{"formula": "α-cristobalite SiO2(101) with 4.9 single silanols per nm²", "case": "band of the Si-O stretch of OH bonded to Si (mixed with the bend of OH bonded to Si; motion of the slab's own bonds; the lower in wavenumber of 2 such; 2 modes per cell) at the reacting site before the step O-MoCl4* + H2O → O-MoCl3(OH)* + HCl (earlier: MoCl5 binds at O-H and loses Cl as HCl), 1.6 nm² cell", "xc": "rev-vdW-DF2", "mean length of the stretching bonds [Å]": 1.640}
{"formula": "Si(110) with a chemisorbed chlorine overlayer", "case": "band of the Si-Cl stretch of Cl bonded to Si (one mode per cell) at the reacting site before the step H(g) + Cl* → HCl(g) (at a surface Si atom), 1.3 nm² cell", "xc": "r2SCAN+rVV10", "mean length of the stretching bonds [Å]": 2.047, "Cartesian force constant between the bond's two atoms (along the bond) [eV/Å²]": 15.4}